1. hexagonal ordered Sn$_{0.5}$Ge$_{0.5}$ [P6$_{3}$mc, #186]: DFT-LDA lowest optical phonon at the zone centre (negative if imaginary) 33.84 cm⁻¹
2. trigonal platinum disulfide (PtS$_{2}$) [P$\bar{3}$m1, #164], -1.5% uniaxial strain along [11-20], other dimensions held: GFN1-xTB (tight binding) lowest optical phonon at the zone centre (negative if imaginary) -283.2 cm⁻¹
3. orthorhombic aluminum antimonide (AlSb) [Pmmn, #59], -1.6% biaxial strain in the (100) plane: r2SCAN meta-GGA lowest optical phonon at the zone centre (negative if imaginary) -28.04 cm⁻¹
4. rutile (titanium dioxide): DFT (PBEsol) (remark: doubtful) lowest optical phonon at the zone centre (negative if imaginary) 83.20 cm⁻¹
5. monoclinic ordered Cd$_{0.8}$Hg$_{0.2}$S$_{0.4}$Te$_{0.6}$ [Cm, #8]: Stillinger-Weber (force field) lowest optical phonon at the zone centre (negative if imaginary) 58.43 cm⁻¹
6. rhombohedral PbSi$_{6}$C$_{7}$ [R3m, #160]: MACE-MPA-0 (machine-learned potential) lowest optical phonon at the zone centre (negative if imaginary) 62.55 cm⁻¹
7. Au4Ag [C2/m]: EAM (force field) lowest optical phonon at the zone centre (negative if imaginary) 59.10 cm⁻¹
8. B$_{2}$PN, nanosheet: MACE-MPA-0 (machine-learned potential) (remark: doubtful: it relaxed to a cell whose proportions differ from the given one's by over 8%) lowest optical phonon at the zone centre (negative if imaginary) 60.58 cm⁻¹
9. CsTlBr2 [P-3m1]: PET-MAD-S 1.6 (machine-learned potential) lowest optical phonon at the zone centre (negative if imaginary) 27.59 cm⁻¹
10. SnSe, sheet: rSCAN lowest optical phonon at the zone centre (negative if imaginary) 155.1 cm⁻¹
11. trigonal K$_{2}$PtC$_{2}$ [P$\bar{3}$m1, #164]: DFT (PBE) lowest optical phonon at the zone centre (negative if imaginary) 51.91 cm⁻¹
12. tetragonal BaTiO3 [P4mm], +1% biaxial strain in the (001) plane: PET-OMat-S (machine-learned potential) lowest optical phonon at the zone centre (negative if imaginary) -201.0 cm⁻¹
13. InScO3 [P63/mmc], on the lattice of InGaO3: MACE-MPA-0+D3(BJ) (machine-learned potential) lowest optical phonon at the zone centre (negative if imaginary) 68.36 cm⁻¹
14. orthorhombic ordered Mg$_{0.5}$Zn$_{0.5}$F$_{2}$ [Cmmm, #65], -1.6% uniaxial strain along [010]: DFT-LDA lowest optical phonon at the zone centre (negative if imaginary) 40.46 cm⁻¹
15. naquite (iron monosilicide): DFT (PBE) lowest optical phonon at the zone centre (negative if imaginary) 208.1 cm⁻¹
16. WTa2 [Fmmm]: SevenNet-0 (machine-learned potential) lowest optical phonon at the zone centre (negative if imaginary) 59.34 cm⁻¹